First-principles data

a hydrogen-like model (on r²SCAN+rVV10's band mass) run on CuAlSeS (I2_12_12_1), copper vacancy (remark: a hydrogen-like estimate) finished: acceptor charge transition level referenced to the VBM = 0.15 eV, depth ΔE of the deepest defect level from the closer of Ec and Ev = 0.15 eV